DFT results

## AsF5 (arsenic(V) fluoride) [P63/mmc], (20-21)-oriented surface
r²SCAN+rVV10 results
surface energy: 0.11 J/m²

## Cu3BeTe4(111) [I-42m]
r²SCAN+rVV10 results
surface energy: 0.56 J/m²

## Li5Nb6O18(2-10) [P1]
r²SCAN results
surface energy: 0.79 J/m²

## Cs3SI(010) [Cmcm]
r²SCAN results
surface energy: 0.16 J/m²

## CaAg2S2(100) [I41/amd]
r²SCAN results
surface energy: 0.40 J/m²

## Na6Cd2O2(O2)3(0001) [R3m]
r²SCAN+rVV10 results
remark: may be polar
surface energy: 0.80 J/m²

## Sr8Ru4WTeO24(001) [P2/m]
r²SCAN results
surface energy: 0.68 J/m²

## Ca3As2 (tricalcium diarsenide) [R-3c], (01-12)-oriented surface
r²SCAN results
surface energy: 0.58 J/m²